First-principles data

- tetragonal (P42/nmc) Hf₀.₅Zr₀.₅O₂ co-doped with 6.25 at.% Al and 6.25 at.% P (cation basis), 0 GPa, Hf₁₄Zr₁₄Al₂P₂O₆₄ quasirandom supercell, single configuration: PBEsol (remark: the same calculation in r2SCAN+rVV10 missed its lab check; the tetragonal cell is distorted, and is tetragonal only on average) mean static relative permittivity at constant strain 31.1, smallest principal component of the clamped static dielectric tensor 20.8, intermediate principal static dielectric constant at constant strain 31.9, largest principal low-frequency dielectric constant, clamped (fixed strain) 40.4
- O-deficient, Ho-doped monoclinic HfO₂ (P21/c), 12.5% of cation sites holding Ho and 3.12% of O sites empty for charge neutrality, 0 GPa, Hf₂₈Ho₄O₆₂ quasirandom supercell, single configuration: r2SCAN mean static relative permittivity at constant strain 17.5, smallest principal component of the clamped static dielectric tensor 15.1, intermediate principal static dielectric constant at constant strain 17.9, largest principal low-frequency dielectric constant, clamped (fixed strain) 19.5
- tetragonal P42/nmc Hf₀.₅Zr₀.₅O₂ with Ba substituting 6.25% of the cation sites and charge-compensating vacancies on 3.12% of the O sites, in-plane cell vectors of the polar phase's (001) plane scaled by 0% biaxial strain, own orientation of lowest energy, one special quasi-random Hf₁₅Zr₁₅Ba₂O₆₂ cell: r2SCAN+rVV10 (remark: this method missed its lab check; the tetragonal cell is distorted, and is tetragonal only on average) mean static relative permittivity at constant strain 27.2, zero-frequency out-of-plane permittivity, strain-clamped, with in-plane fourfold axis 30.9, smallest principal component of the clamped static dielectric tensor 23.0, intermediate principal static dielectric constant at constant strain 27.9, largest principal low-frequency dielectric constant, clamped (fixed strain) 30.9
- monoclinic P21/c ZrO₂ co-doped with Ba (6.25%) and Nb (12.5%) on the cation sublattice, 0 GPa, Zr₂₆Nb₄Ba₂O₆₄ quasirandom supercell, single configuration: LDA mean static relative permittivity at constant strain 22.4, smallest principal component of the clamped static dielectric tensor 17.8, intermediate principal static dielectric constant at constant strain 24.1, largest principal low-frequency dielectric constant, clamped (fixed strain) 25.4
- polar Pca2₁ phase of HfO₂ with 6.25 cat.% Tm and compensating vacancies on 1.56% of O sites, 0 GPa, Hf₃₀Tm₂O₆₃ quasirandom supercell, single configuration: HSE06 mean static relative permittivity at constant strain 20.8, static relative permittivity εr along the long axis a at constant strain 18.3, static dielectric constant along b at fixed strain 22.0, clamped static relative permittivity along the polar axis c 22.0
- perovskite-type BaTiO₃ co-doped on the Ti sublattice with 1 Ga and 1 Ta per 8 formula units, stress-free monoclinic cell (Cm), most stable ordering examined, a ≤ b ≤ c in pseudocubic notation, constant-strain values for one domain at 0 K: LDA (remark: the same calculation in r2SCAN+rVV10 missed its lab check; the cell is polar, so this may be a frozen ferroelectric's response) isotropic average of the static dielectric tensor 83.7, static relative permittivity along the a axis 96.0, static relative permittivity along the b axis 96.0, c-axis static dielectric constant 59.2
- polar Pca2₁ phase of Hf₀.₇₅Zr₀.₂₅O₂ with 3.12 cat.% Ca and compensating vacancies on 1.56% of O sites, 0 GPa, Hf₂₃Zr₈CaO₆₃ quasirandom supercell, single configuration: PBEsol mean static relative permittivity at constant strain 23.2, static relative permittivity εr along the long axis a at constant strain 20.6, static dielectric constant along b at fixed strain 24.9, clamped static relative permittivity along the polar axis c 24.0
- RP-phase Ba₄Ti₃O₁₀, (001) film at +2% biaxial strain, space group Fmm2, the ideal Ruddlesden-Popper cell's axes a ≤ b, single domain at 0 K and fixed strain: PBEsol (remark: the same calculation in r2SCAN+rVV10 missed its lab check; the cell is polar, so this may be a frozen ferroelectric's response) isotropic average of the static dielectric tensor 31.8, out-of-plane static κ 29.9, static relative permittivity along the a axis 32.8, static relative permittivity along the b axis 32.8, c-axis static dielectric constant 29.9
- perovskite SrZrO3 with 1 Cd for Sr in 8 formula units, stress-free, space group Pm, pseudocubic axes a ≤ b ≤ c, single domain at 0 K and fixed strain: r2SCAN+rVV10 with PBEsol's Born charges and ε∞ (remark: this method missed its lab check; the cell is polar, so this may be a frozen ferroelectric's response) isotropic average of the static dielectric tensor 35.6, static relative permittivity along the a axis 36.7, static relative permittivity along the b axis 34.8, c-axis static dielectric constant 35.3
- perovskite BaZrO3 with 1 Sc for Zr and 1 Nb for Zr in 8 formula units, lowest arrangement found, stress-free, space group C2/m, pseudocubic axes a ≤ b ≤ c, single domain at 0 K and fixed strain: LDA (remark: the same calculation in r2SCAN+rVV10 missed its lab check) isotropic average of the static dielectric tensor 57.8, static relative permittivity along the a axis 52.7, static relative permittivity along the b axis 60.3, c-axis static dielectric constant 60.3
- tetragonal (P42/nmc) HfO2 with Sr on 6.25% of the cation sites and Ta on 12.5% of the cation sites, stress-free, one quasi-random Hf26Ta4Sr2O64 cell: r2SCAN (remark: the same calculation in r2SCAN+rVV10 missed its lab check; the tetragonal cell is distorted, and is tetragonal only on average) mean static relative permittivity at constant strain 29.0, smallest principal component of the clamped static dielectric tensor 25.2, intermediate principal static dielectric constant at constant strain 29.7, largest principal low-frequency dielectric constant, clamped (fixed strain) 32.0
- O-deficient, Mg-doped monoclinic Hf₀.₂₅Zr₀.₇₅O₂ (P21/c), 6.25% of cation sites holding Mg and 3.12% of O sites empty for charge neutrality, 0 GPa, Zr₂₃Hf₇Mg₂O₆₂ quasirandom supercell, single configuration: r2SCAN mean static relative permittivity at constant strain 18.6, smallest principal component of the clamped static dielectric tensor 16.2, intermediate principal static dielectric constant at constant strain 19.4, largest principal low-frequency dielectric constant, clamped (fixed strain) 20.3
- (111)-stacked superlattice of perovskite-structured BaTiO₃ and BaSnO₃, 1 and 1 cation planes in turn, stress-free, space group Fm-3m, pseudocubic axes a ≤ b ≤ c, single domain at 0 K and fixed strain: LDA (remark: the same calculation in r2SCAN+rVV10 missed its lab check) isotropic average of the static dielectric tensor 29.0, out-of-plane static relative permittivity 29.0, static relative permittivity along the a axis 29.0, static relative permittivity along the b axis 29.0, c-axis static dielectric constant 29.0
- polar Pca2₁ phase of Hf₀.₇₅Zr₀.₂₅O₂ with 12.5 cat.% Ga and compensating vacancies on 3.12% of O sites, 0 GPa, Hf₂₁Zr₇Ga₄O₆₂ quasirandom supercell, single configuration: LDA mean static relative permittivity at constant strain 23.8, static relative permittivity εr along the long axis a at constant strain 19.7, static dielectric constant along b at fixed strain 24.3, clamped static relative permittivity along the polar axis c 27.4
- rutile TiO2 with 4 P for Ti and 1 Ti vacancy in 12 formula units, lowest arrangement found, stress-free, space group C2, the ideal rutile cell's axes a ≤ b, single domain at 0 K and fixed strain: LDA (remark: the same calculation in r2SCAN+rVV10 missed its lab check; the rutile cell is partly reconstructed; undoped rutile TiO2 comes out much too soft) isotropic average of the static dielectric tensor 20.1, static relative permittivity along the a axis 19.5, static relative permittivity along the b axis 20.8, c-axis static dielectric constant 20.0
- anatase TiO2 with 1 Y for Ti and 1 interstitial Li in 16 formula units, lowest arrangement found, stress-free, space group P1, the ideal anatase cell's axes a ≤ b, single domain at 0 K and fixed strain: r2SCAN+rVV10 with PBEsol's Born charges and ε∞ (remark: this method missed its lab check; the cell is polar, so this may be a frozen ferroelectric's response) isotropic average of the static dielectric tensor 49.1, static relative permittivity along the a axis 56.7, static relative permittivity along the b axis 63.3, c-axis static dielectric constant 27.3